Simulation summary

At the binary-encounter-Bethe (BEB) theory on Hartree-Fock orbitals with an ωB97M-V threshold level, gaseous TiH(vinyl)3 (name: hydridotrivinyltitanium) (remark: not checked against measurements) shows a σ_ion (total, electron impact, 10 eV) of 0.147 Å², a σ_ion (total, electron impact, 12 eV) of 1.33 Å², a σ_ion (total, electron impact, 15 eV) of 3.75 Å², a σ_ion (total, electron impact, 20 eV) of 7.67 Å², a σ_ion (total, electron impact, 30 eV) of 13.4 Å² and a σ_ion (total, electron impact, 50 eV) of 17.9 Å².